crystal	case	method	remark	result
amorphous Ta2O5 film surface with an areal OH density of 4.7/nm²	reaction [C2H3O2]* + MoCl5 → Cl* + [C2H3O2]MoCl4* at a full inhibitor layer of acetic acid (bound by AcOH + OH* → C2H3O2* + H2O; 3.9 per nm²), 1.27 nm² cell	r2SCAN+rVV10	not checked against measurements; from a constrained structure, not a true saddle; one patch of a glass that a learned potential made; the slab has a lower form	transition-state energy (relative to the separated reactants) -0.88 eV; activation barrier (from the adsorbed state) 0.59 eV
amorphous SiO2 film surface with an areal OH density of 4.1/nm²	reaction [C4H7O2]* + Ru(EtCp)2 → EtCp* + [C4H7O2]Ru(EtCp) (Ru(EtCp)2 = bis(ethylcyclopentadienyl)ruthenium) at a full inhibitor layer of butanoic acid (bound by nPrCOOH + OH* → C4H7O2* + H2O; 3.4 per nm²), 1.45 nm² cell	r2SCAN+rVV10	not checked against measurements; a higher saddle may lie on the way; from a constrained structure, not a true saddle; one patch of a glass that a learned potential made; the slab has a lower form	transition-state energy (relative to the separated reactants) 3.20 eV; activation barrier (from the adsorbed state) 4.05 eV
hydrogenated amorphous silicon carbonitride (SiCN:H) with 39% H (modelled as Si36N22C28H54)	reaction Si-N + H2S → Si-SH + H-N of one molecule with one Si-N bond, at one 1.75 Å bond picked as typical, with the attacked Si bonded to 1 N and 3 C, and the leaving N to 3 Si at angles of 119° and 143° to the bond	rev-vdW-DF2 on r2SCAN+rVV10 geometries	barely checked against measurements; the glass is a bond-switching model; probably about 0.2 eV too low, to judge by coupled cluster on molecules	transition-state energy (relative to the free gas and the empty glass) 1.94 eV; activation barrier (from the molecule's lowest state beside the bond) 2.13 eV
hydroxylated monoclinic ZrO2(-111), with 4.5 bridging OH per nm²	reaction [C2H5O]* + Ru(EtCp)2 → EtCp* + [C2H5O]Ru(EtCp) (Ru(EtCp)2 = bis(ethylcyclopentadienyl)ruthenium) at a full inhibitor layer of ethanol (bound by EtOH + OH* → C2H5O* + H2O; 4.5 per nm²), less one molecule per cell,, 1.33 nm² cell	rev-vdW-DF2//r2SCAN+rVV10	not checked against measurements; a higher saddle may lie on the way; from a constrained structure, not a true saddle; the constraint may raise the top	transition-state energy (relative to the separated reactants) 3.11 eV; activation barrier (from the adsorbed state) 3.84 eV
clean W(110)	reaction Ru(EtCp)(dmpd) → C14H19Ru* + H* (by C-H scission; Ru(EtCp)(dmpd) = (2,4-dimethylpentadienyl)(ethylcyclopentadienyl)ruthenium), 1.13 nm² cell	r2SCAN+rVV10	this method missed its lab check on barriers; from a constrained structure, not a true saddle	transition-state energy (relative to the separated reactants) -2.20 eV
amorphous Al2O3 film surface with an areal OH density of 7.2/nm²	reaction [C2H5O]* + Mo(NtBu)2(NMe2)2 → NMe2* + [C2H5O]Mo(NtBu)2(NMe2) (Mo(NtBu)2(NMe2)2 = bis(tert-butylimido)bis(dimethylamido)molybdenum) at a full inhibitor layer of ethanol (bound by EtOH + OH* → C2H5O* + H2O; 5.4 per nm²), 1.11 nm² cell	optB88-vdW//r2SCAN+rVV10	not checked against measurements; from a constrained structure, not a true saddle; one patch of a glass that a learned potential made; the constraint may raise the top; the products lie above the transition state; the slab has a lower form	transition-state energy (relative to the separated reactants) 0.70 eV
a-Si3N4 slab terminated by NH2 (4.3 nm⁻²) and NH (4.3 nm⁻²)	reaction [C6H4N3]* + MoO2Cl2 → Cl* + [C6H4N3]MoO2Cl at a full inhibitor layer of benzotriazole (bound by benzotriazole + NH2* → C6H4N3* + NH3; 3.4 per nm²), less one molecule per cell,, 1.16 nm² cell	HSE06-D3(BJ)//r2SCAN+rVV10	not checked against measurements; from a constrained structure, not a true saddle; its edge-sharing tetrahedra may be unusually reactive; one patch of a glass that a learned potential made; the slab has a lower form	transition-state energy (relative to the separated reactants) -0.24 eV; activation barrier (from the adsorbed state) 1.16 eV
clean Ru(0001)	reaction MoCl5 → MoCl4* + Cl* at a full inhibitor layer of trimethoxy(propyl)silane (bound by Si(nPr)(OMe)3 → SiC6H15O3* + ½ H2; 1.9 per nm²), less one molecule per cell,, 1.57 nm² cell	r2SCAN+rVV10	not checked against measurements	transition-state energy (relative to the separated reactants) -6.06 eV; activation barrier (from the adsorbed state) 0.18 eV; shift of the transition-state energy by the inhibitor (inhibited less uninhibited surface, each at its best site) -0.24 eV
bare Mo(110)	reaction MoO2Cl2 → MoO2Cl* + Cl* at a full inhibitor layer of 1,3-dimethylimidazol-2-ylidene (bound by IMe → C5H7N2* + ½ H2; 2.6 per nm²), less one molecule per cell,, 1.54 nm² cell	r2SCAN+rVV10	not checked against measurements; a structure isn't fully relaxed; from a constrained structure, not a true saddle; its electronic state is in doubt	transition-state energy (relative to the separated reactants) -4.32 eV
clean Cu(111)	reaction HfCl4 → HfCl3* + Cl* at a full inhibitor layer of CF3COOH (bound by CF3COOH → C2O2F3* + ½ H2; 6.1 per nm²), less one molecule per cell,, 1.48 nm² cell	optB88-vdW//r2SCAN+rVV10	not checked against measurements; the inhibitors move aside, over an unknown barrier; the top may be a constrained point on the way into the layer	transition-state energy (relative to the separated reactants) -0.26 eV; shift of the transition-state energy by the inhibitor (inhibited less uninhibited surface, each at its best site) 0.44 eV
amorphous HfO2 film surface with an areal OH density of 6.7/nm²	reaction [C2H5O]* + HfCl4 → Cl* + [C2H5O]HfCl3 at a full inhibitor layer of ethanol (bound by EtOH + OH* → C2H5O* + H2O; 5.9 per nm²), 1.19 nm² cell	rev-vdW-DF2//r2SCAN+rVV10	not checked against measurements; from a constrained structure, not a true saddle; one patch of a glass that a learned potential made; the top may be a constrained point on the way into the layer	transition-state energy (relative to the separated reactants) 0.16 eV
SiC (4H polytype, (0001) surface, one OH bound to each top Si)	reaction O-H* + MoF6 → O-MoF5* + HF, 0.98 nm² cell	HSE06-D3(BJ)//r2SCAN+rVV10 with a ωB97M-V cluster correction	r2SCAN+rVV10 missed its lab check on barriers; a higher saddle may lie on the way; on the hexagonally stacked one of this polytype's two terraces	transition-state energy (relative to the separated reactants) -0.04 eV
bare TiN(100) slab	reaction [C4H9O3P]H* + MoO2Cl2 → [C4H9O3P]MoOCl2(OH)* at a full inhibitor layer of butylphosphonic acid (bound by BuPO3H2 → PC4H10O3* + ½ H2; 5.6 per nm²), 1.78 nm² cell	r2SCAN+rVV10	not checked against measurements; a higher saddle may lie on the way	transition-state energy (relative to the separated reactants) 1.78 eV; activation barrier (from the adsorbed state) 2.30 eV
clean Pt(111)	reaction Ru(chd)(CO)3 → C9H7O3Ru* + H* (by C-H scission; Ru(chd)(CO)3 = tricarbonyl(1,3-cyclohexadiene)ruthenium), 1.07 nm² cell	optB88-vdW//r2SCAN+rVV10	r2SCAN+rVV10 missed its lab check on barriers; its electronic state is in doubt	transition-state energy (relative to the separated reactants) -1.81 eV
OH-covered Cu2O(100) (5.6 bridging OH per nm²), a model for native Cu oxide	reaction O-H* + MoCl5 → O-MoCl4* + HCl at a full inhibitor layer of (dimethylamino)trimethylsilane (bound by SiMe3(NMe2) + H* → SiC3H9* + C2H7N; 2.8 per nm²), less one molecule per cell,, 1.43 nm² cell	rev-vdW-DF2//r2SCAN+rVV10	not checked against measurements	transition-state energy (relative to the separated reactants) -0.72 eV; activation barrier (from the adsorbed state) 0.80 eV; shift of the transition-state energy by the inhibitor (inhibited less uninhibited surface, each at its best site) 0.77 eV; reaction energy (from the separated reactants to the adsorbed products) -1.29 eV; reaction energy (from the separated reactants to the separated products) -0.97 eV
As2Se3 with an amorphous structure	reaction As-Se + H2O → As-OH + H-Se of one molecule with one As-Se bond, mean over 3 typical bonds	rev-vdW-DF2 on r2SCAN+rVV10 geometries	barely checked against measurements; a learned potential made the glass; probably about 0.2 eV too low, to judge by coupled cluster on molecules; at some sites the attacked bond doesn't fully break	transition-state energy (relative to the free gas and the empty glass) 1.20 eV; activation barrier (from the molecule's lowest state beside the bond) 1.43 eV
BPSG with an atomic ratio B:P:Si = 3:2:14 (modeled as Si28B6P4O75)	reaction Si-O + HF → Si-F + H-O of one molecule with one Si-O bond, at one 1.61 Å bond picked as typical, with the attacked Si bonded to 4 O, and the leaving O to 2 Si at an angle of 150° to the bond	PBE0-D3(BJ) on r2SCAN+rVV10 geometries	barely checked against measurements; the glass is a bond-switching model; probably about 0.2 eV too low, to judge by coupled cluster on molecules	transition-state energy (relative to the free gas and the empty glass) 1.14 eV; activation barrier (from the molecule's lowest state beside the bond) 1.51 eV
Si2N2O with an amorphous structure	reaction Si-N + H2 → Si-H + H-N of one molecule with one Si-N bond, at one 1.77 Å bond picked for a low transition state, with the attacked Si bonded to 4 N, and the leaving N to 3 Si at angles of 120° and 132° to the bond	r2SCAN+rVV10	barely checked against measurements; a learned potential made the glass; other bonds change too; probably about 0.2 eV too low, to judge by coupled cluster on molecules; the highest of 2 saddles	transition-state energy (relative to the free gas and the empty glass) 1.22 eV; activation barrier (from the molecule's lowest state beside the bond) 0.69 eV